Relaxed structures from a DFT study of interstitial O near the interface of Hf0.5Zr0.5O2/SiO2 on Si(001)

They can include metastable forms and reference structures, such as a clean host or a free molecule. Learned potentials proposed many of the starting structures, and made any amorphous part.

A periodic cell (H4Hf17O131Si122Zr16), relaxed in r2SCAN:
290
Lattice="10.8885 0 0 0 10.8885 0 1.0861 -0.355 38.0228" pbc="T T T"
O 2.862 2.743 0.138
O 8.326 8.127 0.197
Si 4.038 3.872 0.285
Si 9.469 9.284 0.262
Si 1.601 1.744 0.413
Si 2.014 7.059 0.38
Si 4.115 9.397 0.407
Si 7.214 6.981 0.499
Si 7.521 1.813 0.566
Si 9.195 3.591 0.595
Si 0.253 8.164 1.536
Si 2.84 0.064 1.602
Si 5.685 2.798 1.645
Si 8.495 0.036 1.712
Si 3.041 5.476 1.723
Si 5.644 8.208 1.737
Si 0.113 2.779 1.847
Si 8.327 5.397 1.792
Si 4.284 1.392 2.965
Si 9.799 6.809 2.991
Si 1.543 9.546 2.989
Si 7.045 9.587 3.04
Si 6.94 4.118 3.149
Si 1.572 4.171 3.067
Si 4.357 6.818 3.125
Si 9.797 1.31 3.188
Si 5.641 0.043 4.374
Si 8.361 2.723 4.43
Si 2.942 2.751 4.368
Si 0.228 5.506 4.434
Si 2.925 8.205 4.377
Si 8.417 8.181 4.361
Si 0.272 -0.037 4.484
Si 5.662 5.48 4.527
Si 1.621 1.385 5.78
Si 6.993 1.381 5.769
Si 4.267 4.093 5.792
Si 9.745 4.107 5.764
Si 1.581 6.862 5.774
Si 7.073 6.851 5.797
Si 9.749 9.513 5.785
Si 4.297 9.558 5.754
Si 8.375 0.018 7.097
Si 0.226 2.744 7.117
Si 5.651 2.742 7.132
Si 2.926 5.488 7.119
Si 5.674 8.206 7.124
Si 2.964 0.031 7.154
Si 8.408 5.465 7.156
Si 0.22 8.176 7.156
Si 4.329 1.389 8.518
Si 9.731 1.377 8.463
Si 1.578 4.13 8.471
Si 7.013 4.097 8.489
Si 4.305 6.826 8.481
Si 9.759 6.824 8.529
Si 1.583 9.543 8.496
Si 7.039 9.569 8.481
Si 11.07 0 9.822
Si 8.362 2.719 9.841
Si 2.966 2.801 9.82
Si 5.66 5.464 9.848
Si 5.703 0.026 9.863
Si 11.124 5.458 9.868
Si 2.963 8.191 9.855
Si 8.38 8.211 9.853
Si 1.581 1.397 11.066
Si 9.713 4.098 11.171
Si 1.601 6.829 11.22
Si 6.995 6.86 11.188
Si 4.365 9.538 11.208
Si 7.04 1.362 11.27
Si 4.322 4.123 11.254
Si 9.717 9.558 11.256
Si 2.98 0.1 12.402
Si 11.083 2.672 12.428
Si 8.374 5.52 12.5
Si 5.68 2.736 12.619
Si 2.985 5.524 12.613
Si 11.12 8.194 12.566
Si 8.338 -0.028 12.694
Si 5.685 8.175 12.652
Si 1.55 4.052 13.72
Si 1.68 9.614 13.744
Si 4.295 1.329 13.929
Si 9.798 1.341 13.917
Si 7.038 4.182 13.893
Si 9.735 6.845 13.916
Si 4.267 6.901 14.098
Si 7.007 9.489 14.161
Si 2.629 2.51 15.075
Si 8.728 3.062 15.059
Si 10.957 5.224 15.051
Si 0.554 0.179 15.165
Si 3.287 8.785 15.234
Si 5.102 10.415 15.242
Si 5.891 5.703 15.314
Si 8.228 7.842 15.464
O 1.574 1.376 15.606
O 9.85 4.127 15.634
O 7.053 6.753 15.78
H 0.836 5.86 16.146
O 7.991 2.381 16.331
O 3.058 3.28 16.438
H 5.374 -0.039 16.642
O 11.184 10.239 16.563
O 5.278 5.133 16.708
O 2.5 8.682 16.702
O 8.897 8.098 16.95
Si 1.263 9.351 17.542
Si 7.858 2.61 17.91
Si 2.543 3.363 17.97
O 1.029 3.993 18.016
O 9.961 5.88 17.965
O 6.413 3.288 18.202
Si 5.33 4.498 18.186
Si 9.771 7.478 18.18
O 11.224 8.191 18.185
O 9.199 3.394 18.43
O 7.745 1.115 18.509
O 2.516 1.899 18.627
Si 10.449 4.455 18.593
O 3.799 4.165 18.654
O 1.892 10.248 18.733
O 5.947 5.527 19.279
Si 1.921 0.747 19.575
O 9.023 7.728 19.625
Si 7.444 0.481 19.949
O 11.268 1.172 19.927
O 6.634 9.963 19.866
O 10.689 4.686 20.167
O 8.886 0.321 20.672
O 6.488 1.529 20.817
Si 6.38 5.228 20.814
O 2.785 0.619 20.929
O 7.85 4.65 21.116
Si 10.247 1.034 21.155
Si 9.251 8.022 21.211
Hf 6.027 8.821 21.341
O 5.3 4.202 21.486
O 6.344 6.717 21.488
O 10.439 8.997 21.493
O 3.3 5.815 21.702
Zr 9.746 4.498 21.837
O 7.227 1.804 22.045
O 10.027 2.45 21.983
O 4.163 8.315 21.963
O 7.906 8.599 22.029
O 9.407 6.646 22.114
O 2.864 3.196 22.209
Si 3.91 4.413 22.244
O 1.574 7.72 22.183
O 10.91 0.285 22.433
Si 3.044 7.23 22.422
O 5.538 10.331 22.617
Hf 3.133 1.104 22.816
Zr 0.693 9.255 23.138
O 11.325 4.84 23.174
Zr 7.608 6.665 23.338
O 2.581 10.021 23.316
Hf 6.567 0.903 23.716
O 4.86 1.972 23.687
O 1.582 1.849 23.768
O 3.843 4.645 23.9
O 6.472 5.061 23.853
Hf 10.43 1.563 24.05
O 8.872 4.888 23.966
O 3.355 7.237 24.093
O 5.897 7.649 24.069
O 8.431 1.96 24.176
Hf 1.857 3.862 24.221
Zr 4.446 9.242 24.172
O 11.484 7.857 24.709
Zr 10.438 6.049 24.78
O 8.725 7.472 24.833
O 10.662 10.64 24.839
Hf 5.05 5.972 25.027
O 6.191 10.142 25.027
Zr 7.52 3.656 25.07
O 3.69 0.354 25.155
O 11.001 3.122 25.322
O 1.404 5.504 25.51
O 6.556 1.695 25.655
Zr 4.522 2.24 25.857
O 2.687 3.05 25.969
O 5.592 4.062 25.962
Hf 2.152 7.338 26.069
O 3.71 8.774 26.082
O 6.712 6.289 26.368
O 3.776 6.064 26.571
O 8.611 9.76 26.607
O 9.794 6.012 26.667
Hf 8.305 7.591 26.845
O 1.261 9.126 26.948
Hf 10.517 10.446 26.869
Zr 6.792 10.616 26.893
O 1.456 0.801 26.954
O 7.999 3.759 26.978
Zr 3.013 10.475 26.981
O 9.931 1.484 27.123
Hf 0.917 2.737 27.219
O 4.71 0.861 27.448
O 6.529 8.755 27.664
Zr 6.489 4.927 27.939
O 1.878 6.87 28.113
O 9.952 7.933 28.123
O 7.296 1.132 28.288
O 10.389 3.935 28.281
O 4.901 3.605 28.436
O 2.24 3.754 28.411
Hf 8.876 2.519 28.475
Zr 3.334 5.472 28.556
O 8.017 6.178 28.61
Hf 9.949 5.872 28.836
O 5.202 6.371 28.939
O 2.763 9.691 28.976
O 10.599 10.342 28.962
Zr 11.704 8.519 29.077
Zr 5.61 1.882 29.287
O 0.897 1.873 29.454
O 7.282 3.479 29.483
Hf 5.777 8.291 29.494
O 5.417 10.434 29.721
O 3.733 1.488 29.985
O 11.065 6.932 30.219
Hf 2.347 2.945 30.301
O 9.245 1.894 30.37
O 2.922 5.08 30.462
O 7.381 8.165 30.491
Hf 3.618 10.344 30.604
Zr 10.878 0.495 30.692
O 9.532 4.69 30.816
O 4.412 8.45 30.993
O 0.893 9.365 31.001
O 5.823 2.536 31.337
Zr 7.906 3.263 31.5
O 1.968 0.866 31.698
O 1.032 3.691 31.728
Si 10.562 4.514 32.038
Si 7.704 8.412 32.052
O 3.472 3.353 32.186
O 7.072 4.977 32.165
Hf 11.157 7.866 32.246
O 9.167 7.864 32.328
O 9.867 0.129 32.409
O 2.388 7.217 32.355
O 7.454 9.969 32.386
Si 4.822 2.603 32.621
Zr 2.502 5.18 32.566
O 7.77 1.718 32.734
O 11.211 5.817 32.726
O 3.221 9.841 32.784
O 6.495 7.62 32.892
Si 8.382 0.26 33.027
O 4.282 1.114 33.006
Si 2.764 0.48 33.085
O 9.748 3.6 33.147
O 4.728 5.957 33.063
Hf 4.054 7.957 33.058
Si 6.374 5.962 33.206
O 5.437 3.337 33.943
O 11.207 8.727 34.03
O 1.937 0.78 34.406
O 2.423 5.22 34.529
O 8.218 0.069 34.646
O 7.191 5.839 34.612
Si 9.978 3.444 34.806
O 3.403 7.637 34.917
O 11.503 2.885 35.143
O 8.783 2.514 35.337
O 9.26 7.476 35.337
O 3.478 2.565 35.417
O 9.642 4.918 35.368
Si 1.954 1.965 35.524
Si 5.105 2.824 35.471
Si 2.435 6.477 35.548
Si 10.754 8.155 35.459
O 6.186 1.596 35.631
Si 8.493 6.067 35.567
Si 7.796 1.257 35.655
O 11.817 6.998 35.848
O 5.434 3.842 36.703
O 10.805 9.252 36.687
O 1.865 1.283 36.993
O 2.875 5.902 37.004
O 7.878 6.001 37.069
O 8.158 0.798 37.151
H 5.85 9.609 37.217
H 10.769 3.657 37.289
O 4.119 7.904 37.959

A periodic cell (H4Hf17O131Si122Zr16, charge -1, net moment 1 μB), relaxed in r2SCAN:
290
Lattice="10.8885 0 0 0 10.8885 0 1.0861 -0.355 38.0228" pbc="T T T"
O 2.835 2.755 0.189
O 8.293 8.145 0.225
Si 9.454 9.283 0.241
Si 4.024 3.87 0.283
Si 1.577 1.747 0.422
Si 1.993 7.057 0.364
Si 4.087 9.412 0.422
Si 7.189 6.984 0.485
Si 7.5 1.813 0.561
Si 9.169 3.599 0.605
Si 0.226 8.158 1.536
Si 2.81 0.071 1.627
Si 8.476 0.037 1.711
Si 5.661 2.795 1.656
Si 3.016 5.481 1.724
Si 5.616 8.21 1.74
Si 8.291 5.402 1.803
Si 0.081 2.78 1.861
Si 4.251 1.401 2.982
Si 9.763 6.818 2.998
Si 1.502 9.548 2.999
Si 7.014 9.595 3.04
Si 1.539 4.181 3.071
Si 4.318 6.829 3.131
Si 9.756 1.317 3.201
Si 6.902 4.125 3.162
Si 5.606 0.047 4.389
Si 2.902 2.76 4.385
Si 0.187 5.511 4.446
Si 2.883 8.211 4.395
Si 8.377 8.189 4.374
Si 0.228 -0.033 4.5
Si 8.318 2.729 4.453
Si 5.615 5.489 4.541
Si 1.573 1.397 5.795
Si 6.944 1.388 5.794
Si 4.217 4.108 5.811
Si 9.7 4.119 5.784
Si 1.534 6.87 5.791
Si 7.024 6.862 5.811
Si 9.7 9.523 5.804
Si 4.252 9.569 5.769
Si 8.324 0.022 7.13
Si 11.064 2.752 7.146
Si 2.915 0.043 7.174
Si 5.595 2.756 7.157
Si 2.87 5.494 7.151
Si 8.355 5.476 7.179
Si 5.624 8.216 7.15
Si 11.056 8.184 7.179
Si 4.263 1.411 8.544
Si 9.673 1.391 8.492
Si 1.512 4.143 8.51
Si 6.958 4.11 8.515
Si 4.253 6.835 8.502
Si 1.527 9.56 8.514
Si 6.982 9.578 8.518
Si 9.699 6.838 8.555
Si 11.008 0.01 9.856
Si 5.648 0.06 9.892
Si 8.303 2.734 9.884
Si 2.892 2.809 9.87
Si 5.603 5.474 9.884
Si 11.042 5.466 9.913
Si 2.904 8.204 9.874
Si 8.321 8.211 9.903
Si 1.487 1.416 11.118
Si 9.624 4.115 11.238
Si 1.529 6.852 11.233
Si 6.94 6.851 11.241
Si 4.303 9.566 11.207
Si 6.979 1.389 11.321
Si 4.264 4.133 11.289
Si 9.65 9.58 11.296
Si 2.908 0.111 12.429
Si 10.975 2.679 12.517
Si 2.905 5.54 12.623
Si 8.267 5.49 12.629
Si 11.047 8.204 12.604
Si 5.625 2.767 12.692
Si 5.636 8.223 12.654
Si 8.278 -0.001 12.758
Si 1.479 4.072 13.743
Si 1.598 9.641 13.762
Si 4.234 1.327 13.943
Si 9.673 1.381 14.041
Si 9.676 6.85 13.96
Si 4.187 6.97 14.031
Si 6.923 4.168 14.079
Si 6.95 9.502 14.202
Si 2.59 2.538 15.091
Si 10.898 5.23 15.111
Si 0.489 0.213 15.227
Si 3.222 8.811 15.245
Si 5.048 10.44 15.284
Si 8.592 3.034 15.386
Si 5.733 5.821 15.388
Si 8.194 7.856 15.531
O 1.521 1.411 15.604
O 9.778 4.146 15.637
O 6.997 6.781 15.77
H 0.823 5.878 16.158
O 3.063 3.333 16.402
O 11.167 10.244 16.595
H 5.319 -0.001 16.676
O 7.917 2.411 16.664
O 4.886 5.612 16.737
O 2.441 8.649 16.688
O 8.867 8.095 17
Si 1.25 9.352 17.581
O 6.145 3.614 17.709
O 9.987 5.881 17.907
Si 2.535 3.397 17.951
O 1.024 3.978 17.968
Si 5.129 4.782 18.145
Si 9.767 7.45 18.227
O 11.2 8.214 18.218
Si 7.637 3.048 18.332
O 9.353 3.316 18.314
O 2.659 1.899 18.527
Si 10.454 4.44 18.576
O 3.64 4.331 18.651
O 1.962 10.26 18.697
O 7.269 1.581 18.981
O 5.721 5.715 19.3
Si 2.092 0.772 19.53
O 7.551 4.078 19.673
O 9.041 7.639 19.675
O 0.606 1.279 19.922
O 6.702 10.066 19.964
O 10.691 4.767 20.134
Si 7.504 0.594 20.212
O 9.122 0.328 20.323
Si 6.604 5.064 20.62
O 3 0.588 20.841
Si 10.37 1.035 21.033
O 6.517 6.68 21.327
Si 9.329 7.998 21.254
Hf 6.116 8.734 21.278
O 5.433 4.157 21.425
O 10.529 8.989 21.4
O 7.131 1.187 21.668
O 3.349 5.717 21.709
Zr 9.818 4.477 21.832
O 7.85 4.847 21.831
O 10.051 2.42 21.882
O 4.242 8.207 21.94
O 7.985 8.589 22.046
O 1.644 7.664 22.135
O 2.998 3.13 22.17
Si 4.06 4.344 22.201
O 9.597 6.674 22.21
O 10.976 0.264 22.336
Si 3.105 7.144 22.393
O 5.492 10.233 22.58
Hf 3.24 1.04 22.76
O 11.395 4.782 23.13
Zr 0.765 9.216 23.066
Zr 7.628 6.475 23.188
O 2.638 9.973 23.247
Hf 6.658 0.805 23.541
O 4.984 1.913 23.589
O 1.661 1.813 23.676
Hf 10.498 1.536 23.942
O 3.965 4.552 23.885
O 8.483 1.891 24.043
O 6.536 4.947 24.006
O 5.926 7.526 24.007
O 8.997 4.76 24.068
O 3.384 7.164 24.074
Zr 4.521 9.14 24.095
Hf 1.943 3.823 24.159
Zr 10.475 6.042 24.712
O 11.538 7.86 24.664
O 8.723 7.363 24.795
O 10.731 10.638 24.78
O 6.286 10.105 24.919
O 3.746 0.325 25.086
Zr 7.617 3.564 25.085
Hf 5.108 5.921 25.051
O 11.086 3.041 25.266
O 1.445 5.473 25.45
O 6.64 1.641 25.573
Zr 4.602 2.21 25.726
O 2.757 3.008 25.918
Hf 2.189 7.309 26.021
O 3.757 8.741 26.038
O 5.645 3.994 26.088
O 6.701 6.308 26.437
O 8.69 9.723 26.534
O 3.793 6.025 26.567
O 9.872 6.015 26.64
Hf 8.355 7.546 26.767
Hf 10.589 10.429 26.804
Zr 6.905 10.635 26.774
O 1.516 0.78 26.939
O 1.32 9.114 26.907
Zr 3.094 10.465 26.908
O 8.057 3.739 27.006
O 9.978 1.46 27.099
Hf 0.978 2.718 27.151
O 4.748 0.907 27.394
O 6.553 8.826 27.631
Zr 6.532 4.911 27.968
O 1.885 6.841 28.078
O 10.004 7.932 28.092
O 7.329 1.119 28.249
O 10.451 3.908 28.254
O 2.288 3.743 28.369
Hf 8.935 2.493 28.453
Zr 3.388 5.471 28.539
O 4.922 3.683 28.613
O 8.094 6.137 28.61
Hf 10.024 5.864 28.77
O 5.229 6.419 28.939
O 2.837 9.661 28.922
O 10.659 10.335 28.926
Zr 0.866 8.508 29.021
Zr 5.636 1.856 29.257
Hf 5.804 8.343 29.441
O 0.937 1.863 29.461
O 7.334 3.43 29.489
O 5.425 10.468 29.74
O 3.749 1.479 29.974
O 11.094 6.938 30.205
Hf 2.39 2.957 30.255
O 9.282 1.848 30.367
O 2.872 5.113 30.445
O 7.409 8.203 30.451
Hf 3.607 10.339 30.576
Zr 10.919 0.477 30.657
O 9.584 4.634 30.819
O 4.45 8.467 30.991
O 0.983 9.354 30.966
O 5.886 2.463 31.349
Zr 7.957 3.225 31.472
O 2.006 0.844 31.705
O 1.09 3.655 31.751
Si 10.617 4.484 32.034
Si 7.741 8.411 32.012
O 3.551 3.377 32.127
O 7.109 4.938 32.163
Hf 11.194 7.852 32.181
O 9.202 7.858 32.293
O 9.922 0.086 32.403
O 2.422 7.216 32.351
O 7.492 9.958 32.402
Zr 2.545 5.174 32.529
Si 4.865 2.594 32.602
O 11.254 5.805 32.702
O 7.85 1.711 32.767
O 3.266 9.838 32.813
O 6.542 7.599 32.854
Si 8.444 0.239 33.022
O 4.764 5.95 33.044
Hf 4.096 7.957 33.016
Si 2.791 0.471 33.089
O 4.291 1.14 33.059
O 9.807 3.592 33.171
Si 6.41 5.948 33.171
O 5.453 3.338 33.943
O 11.231 8.702 34.004
O 1.953 0.775 34.413
O 2.451 5.207 34.519
O 7.213 5.835 34.598
O 8.276 0.055 34.655
Si 10.009 3.442 34.813
O 3.45 7.629 34.91
O 11.529 2.887 35.188
O 9.286 7.465 35.347
O 8.822 2.511 35.37
O 9.66 4.909 35.395
Si 10.785 8.139 35.427
Si 1.973 1.954 35.525
O 3.501 2.547 35.457
Si 5.125 2.81 35.454
Si 2.472 6.474 35.514
Si 7.828 1.251 35.636
O 6.217 1.592 35.626
Si 8.509 6.06 35.55
O 11.857 7.003 35.854
O 5.442 3.816 36.715
O 10.807 9.235 36.679
O 1.867 1.271 37.004
O 2.896 5.9 36.993
O 7.877 6.006 37.059
O 8.152 0.794 37.154
H 5.82 9.634 37.238
H 10.761 3.68 37.313
O 4.084 7.926 37.986

A periodic cell (H4Hf17O131Si122Zr16, charge -1, net moment 1 μB), relaxed in r2SCAN:
290
Lattice="10.8885 0 0 0 10.8885 0 1.0861 -0.355 38.0228" pbc="T T T"
O 2.851 2.734 0.162
O 8.312 8.121 0.21
Si 4.03 3.86 0.289
Si 9.459 9.274 0.256
Si 1.588 1.735 0.421
Si 2.002 7.051 0.377
Si 4.103 9.393 0.42
Si 7.198 6.974 0.495
Si 7.507 1.802 0.569
Si 9.18 3.581 0.605
Si 0.238 8.15 1.538
Si 2.823 0.055 1.615
Si 8.482 0.023 1.712
Si 5.671 2.785 1.655
Si 3.025 5.466 1.724
Si 5.63 8.197 1.744
Si 8.305 5.387 1.797
Si 0.096 2.766 1.857
Si 4.268 1.38 2.976
Si 9.781 6.797 2.995
Si 1.524 9.531 2.997
Si 7.031 9.576 3.045
Si 1.556 4.16 3.071
Si 4.338 6.807 3.13
Si 9.777 1.296 3.196
Si 6.922 4.106 3.16
Si 5.623 0.027 4.383
Si 2.922 2.738 4.376
Si 8.341 2.706 4.442
Si 0.207 5.491 4.439
Si 2.905 8.19 4.386
Si 8.398 8.166 4.367
Si 5.639 5.468 4.535
Si 0.25 10.836 4.493
Si 1.599 1.371 5.788
Si 6.972 1.363 5.783
Si 4.243 4.08 5.802
Si 9.725 4.091 5.775
Si 1.56 6.845 5.783
Si 7.051 6.837 5.804
Si 4.277 9.543 5.763
Si 9.727 9.497 5.795
Si 8.351 -0.006 7.113
Si 0.204 2.726 7.131
Si 5.625 2.728 7.14
Si 2.898 5.468 7.134
Si 5.652 8.189 7.137
Si 2.942 0.016 7.16
Si 8.383 5.447 7.164
Si 11.084 8.156 7.165
Si 4.302 1.377 8.527
Si 9.706 1.357 8.475
Si 1.548 4.112 8.493
Si 6.989 4.079 8.5
Si 4.283 6.804 8.49
Si 9.733 6.804 8.54
Si 1.56 9.525 8.501
Si 7.016 9.545 8.505
Si 11.042 -0.026 9.831
Si 2.937 2.78 9.839
Si 5.681 0.021 9.871
Si 8.336 2.701 9.854
Si 5.634 5.442 9.862
Si 11.082 5.436 9.89
Si 2.939 8.171 9.856
Si 8.354 8.174 9.88
Si 1.542 1.376 11.079
Si 9.667 4.076 11.205
Si 1.571 6.814 11.22
Si 6.974 6.813 11.224
Si 4.341 9.526 11.197
Si 7.017 1.352 11.29
Si 4.299 4.101 11.272
Si 9.692 9.532 11.271
Si 2.948 0.07 12.396
Si 11.039 2.645 12.448
Si 2.948 5.509 12.609
Si 8.316 5.454 12.579
Si 5.668 8.177 12.637
Si 11.094 8.166 12.582
Si 8.316 -0.048 12.706
Si 5.661 2.724 12.652
Si 1.516 4.03 13.717
Si 1.65 9.601 13.752
Si 4.269 1.292 13.914
Si 9.716 6.805 13.931
Si 9.759 1.316 13.951
Si 6.979 4.12 14.03
Si 4.238 6.916 14.049
Si 6.994 9.468 14.17
Si 2.624 2.498 15.053
Si 10.916 5.17 15.072
Si 0.541 0.174 15.18
Si 8.677 2.96 15.199
Si 3.266 8.77 15.225
Si 5.084 10.395 15.241
Si 5.817 5.76 15.331
Si 8.235 7.824 15.481
O 1.558 1.382 15.597
O 9.806 4.078 15.647
O 7.044 6.749 15.759
H 0.814 5.808 16.148
O 3.104 3.296 16.375
O 8.074 2.208 16.512
H 5.349 -0.047 16.638
O 11.195 10.237 16.577
O 5.054 5.437 16.723
O 2.488 8.651 16.689
O 8.911 8.061 16.96
Si 1.279 9.346 17.553
Si 2.614 3.354 17.924
O 6.532 3.706 17.91
Si 7.857 2.78 18.029
O 1.103 3.974 17.991
O 10.042 5.882 17.989
Si 5.293 4.73 18.165
Si 9.791 7.468 18.212
O 11.231 8.21 18.21
O 9.342 3.369 18.378
O 2.667 1.859 18.514
O 3.829 4.168 18.623
Si 10.543 4.453 18.615
O 1.954 10.24 18.715
O 7.398 1.59 19
O 5.771 5.712 19.333
Si 2.074 0.759 19.523
O 9.028 7.743 19.636
O 0.585 1.288 19.904
O 6.662 10.114 19.969
O 8.003 4.765 20.12
O 10.811 4.66 20.18
Si 7.528 0.585 20.253
O 9.13 0.287 20.375
Si 6.527 5.221 20.753
O 2.965 0.604 20.855
Si 10.375 1.053 21.044
Si 9.243 8.027 21.232
Hf 6.056 8.816 21.315
O 5.349 4.198 21.376
O 6.456 6.725 21.468
O 10.454 8.976 21.506
O 7.116 1.226 21.668
O 3.304 5.768 21.717
Zr 9.694 4.506 21.765
O 9.995 2.43 21.874
O 4.201 8.246 21.96
O 7.921 8.646 22.041
O 7.654 4.643 22.088
O 9.412 6.633 22.106
O 2.941 3.166 22.168
Si 3.996 4.383 22.201
O 1.598 7.697 22.177
O 11.002 0.3 22.341
Si 3.062 7.188 22.421
O 5.446 10.289 22.594
Hf 3.192 1.071 22.767
O 11.287 4.782 23.128
Zr 0.723 9.253 23.114
Zr 7.587 6.533 23.31
O 2.611 10.004 23.276
Hf 6.621 0.862 23.56
O 4.936 1.953 23.593
O 1.624 1.847 23.696
Hf 10.456 1.582 23.939
O 3.912 4.597 23.881
O 8.442 1.942 24.057
Hf 1.879 3.862 24.143
O 8.918 4.847 24.137
O 6.462 5.002 24.055
O 3.35 7.208 24.099
O 5.889 7.586 24.08
Zr 4.474 9.199 24.141
O 11.491 7.887 24.698
O 10.678 -0.206 24.784
Zr 10.447 6.052 24.753
O 8.713 7.435 24.818
O 6.267 10.157 24.919
O 3.727 0.343 25.107
Zr 7.559 3.606 25.116
Hf 5.037 5.966 25.085
O 11.035 3.081 25.271
O 1.421 5.504 25.445
O 6.591 1.684 25.581
Zr 4.547 2.247 25.741
O 2.707 3.047 25.909
O 5.586 4.028 26.116
Hf 2.143 7.348 26.055
O 3.717 8.775 26.072
O 6.673 6.335 26.45
O 3.74 6.065 26.597
O 8.654 9.765 26.558
O 9.842 6.048 26.668
Zr 6.867 -0.217 26.792
Hf 8.319 7.587 26.808
Hf 10.552 10.474 26.819
O 1.484 0.817 26.938
O 1.279 9.152 26.926
Zr 3.055 10.5 26.947
O 8.016 3.773 27.023
O 9.947 1.501 27.111
Hf 0.942 2.756 27.16
O 4.707 0.95 27.408
O 6.525 8.854 27.637
Zr 6.496 4.947 27.996
O 1.836 6.871 28.095
O 9.954 7.963 28.123
O 7.297 1.157 28.252
O 10.419 3.943 28.263
O 2.261 3.769 28.372
Hf 8.906 2.528 28.475
O 4.886 3.724 28.644
Zr 3.349 5.501 28.571
O 8.055 6.176 28.628
Hf 9.987 5.891 28.806
O 5.194 6.452 28.95
O 2.795 9.698 28.944
O 10.624 10.37 28.933
Zr 11.709 8.54 29.045
Zr 5.607 1.895 29.276
O 0.904 1.892 29.461
O 7.306 3.465 29.502
Hf 5.778 8.372 29.459
O 5.401 10.496 29.739
O 3.721 1.506 29.978
O 11.064 6.961 30.219
Hf 2.357 2.98 30.265
O 9.252 1.877 30.378
O 2.828 5.135 30.458
O 7.382 8.222 30.462
Hf 3.589 10.368 30.596
Zr 10.891 0.504 30.673
O 9.56 4.664 30.822
O 4.424 8.494 30.997
O 0.932 9.379 30.981
O 5.858 2.488 31.354
Zr 7.928 3.251 31.497
O 1.975 0.866 31.704
O 1.059 3.67 31.76
Si 10.588 4.504 32.044
Si 7.713 8.429 32.025
O 3.524 3.398 32.13
O 7.078 4.966 32.163
Hf 11.166 7.872 32.209
O 9.174 7.875 32.303
O 9.891 0.113 32.407
O 2.396 7.232 32.357
O 7.465 9.978 32.401
Si 4.836 2.612 32.61
Zr 2.516 5.19 32.555
O 11.227 5.822 32.713
O 7.814 1.726 32.769
O 3.228 9.854 32.808
O 6.512 7.621 32.864
Si 8.413 0.258 33.031
O 4.263 1.149 33.038
Hf 4.065 7.974 33.036
Si 2.759 0.489 33.093
O 4.737 5.969 33.052
O 9.771 3.608 33.169
Si 6.384 5.969 33.185
O 5.433 3.347 33.946
O 11.207 8.722 34.018
O 1.925 0.789 34.414
O 2.429 5.221 34.529
O 7.193 5.85 34.602
O 8.251 0.065 34.657
Si 9.986 3.451 34.819
O 3.421 7.642 34.915
O 11.509 2.897 35.176
O 9.264 7.477 35.343
O 8.798 2.518 35.364
O 3.481 2.561 35.44
O 9.641 4.921 35.389
Si 10.761 8.153 35.444
Si 1.954 1.967 35.533
Si 5.108 2.819 35.464
Si 2.448 6.485 35.535
Si 7.807 1.257 35.649
O 6.197 1.595 35.622
Si 8.491 6.071 35.561
O 11.83 7.008 35.851
O 5.435 3.825 36.714
O 10.798 9.245 36.688
O 1.861 1.276 37.002
O 2.878 5.902 36.999
O 7.864 6.007 37.064
O 8.144 0.794 37.156
H 5.839 9.609 37.233
H 10.761 3.655 37.306
O 4.105 7.903 37.976
